Calculated properties

formula & system & theory & remark & result \\
\hline
amorphous Ta$_{2}$O$_{5}$ with 4.7 OH/nm² & reaction SiMe3(NMe2) → SiMe3* + NMe2* (SiMe3(NMe2) = (dimethylamino)trimethylsilane), 1.27 nm² cell & r2SCAN+rVV10 & one patch of a glass that a learned potential made; the slab has a lower form & length of the new Si-O bond in the product 1.72 Å; length of the new N-Ta bond in the product 1.98 Å \\
amorphous SiO$_{2}$ with an OH coverage of 4.1 nm⁻² & etch step (*O)2SiF2 + H2O(g) → (*O)SiF2(OH) + *OH (H2O breaking the Si-O back bond; once the site has reacted with 1 HF), at a site where one Si atom starts bonded to F at 1.57, F at 1.58, O at 1.59, O at 1.61 Å, 1.45 nm² cell & r2SCAN+rVV10 & one patch of a glass that a learned potential made; one site of one small amorphous model; the surface is metastable, as it has a lower form & length of the new Si-O bond in the product 1.59 Å; length of the new O-H bond in the product 0.96 Å \\
dimer-reconstructed Si(100)-(2×1) surface with each dimer atom capped by one H & etch step (*Si)2(*SiH)SiH + H2O2(g) → (*Si)(*SiH)SiH(OH) + *Si(OH) (H2O2 breaking the Si-Si back bond), 1.18 nm² cell & r2SCAN+rVV10 & - & length of the new Si-O bond in the product (shorter of two) 1.68 Å; length of the new Si-O bond in the product (longer of two) 1.71 Å \\
β-Si3N4(0001) with 6.0 OH and 6.0 NH per nm² & reaction OH* + Hacac → acac* + H2O (Hacac = acetylacetone (enol)), 1.50 nm² cell & r2SCAN+rVV10 & the slab has a lower form & length of the new Si-O bond in the product 1.66 Å \\
amorphous Al$_{2}$O$_{3}$ with 7.2 OH/nm² & reaction O-H* + Si2H6 → O-SiH2(SiH3)* + H2, 1.11 nm² cell & r2SCAN+rVV10 & includes a surface proton's move; one patch of a glass that a learned potential made; the slab has a lower form & length of the new Si-O bond in the product 1.68 Å \\
amorphous WO3 with 4.1 OH per nm² (a model of tungsten's native oxide) & reaction O-H* + Si(nPr)(OMe)3 → O-Si(nPr)(OMe)2* + MeOH (Si(nPr)(OMe)3 = trimethoxy(propyl)silane), 1.46 nm² cell & r2SCAN+rVV10 & one patch of a glass that a learned potential made & length of the new Si-O bond in the product 1.66 Å \\
Si0.5Ge0.5(100), with OH on each dimer's Si and H on its Ge, on alternate sides of the row & etch step (*Ge)(*GeH)(*Si)Si(OH) + H2O(g) + H2O(g) → (*Ge)(*Si)Si(OH)2 + *GeH2 + H2O(g) (H2O breaking the Si-Ge dimer bond, with a second H2O as the proton's relay), at the Si that starts bonded to O at 1.66, Si at 2.36, Ge at 2.40 and Ge at 2.46 Å, whose 2.46 Å bond breaks, 1.22 nm² cell & r2SCAN+rVV10 & one random arrangement of the alloy & length of the new Si-O bond in the product 1.64 Å; length of the new Ge-H bond in the product 1.55 Å \\
m-ZrO$_{2}$(-111) hydroxylated with 4.5 bridging OH nm⁻² & reaction Si(nPr)(OMe)3 → Si(nPr)(OMe)2* + OMe* (Si(nPr)(OMe)3 = trimethoxy(propyl)silane), 1.33 nm² cell & r2SCAN+rVV10 & - & length of the new Si-O bond in the product 1.69 Å; length of the new O-Zr bond in the product 2.01 Å \\
amorphous InGaZnO$_{4}$ with 6.9 OH/nm² & reaction O-SiHCl2* + H2O → O-SiHCl(OH)* + HCl (co-reactant's ligand exchange; following O-H* + SiHCl3 → O-SiHCl2* + HCl; the grafted Si is bonded to one O of the surface), 1.16 nm² cell & r2SCAN+rVV10 & one patch of a glass that a learned potential made & length of the new Si-O bond in the product 1.65 Å \\
bare bixbyite In2O3(111) & reaction SiMe3(NMe2) → SiMe3* + NMe2* (dissociative adsorption), 1.78 nm² cell & r2SCAN+rVV10 & - & length of the new Si-O bond in the product 1.69 Å; length of the new N-In bond in the product 2.40 Å \\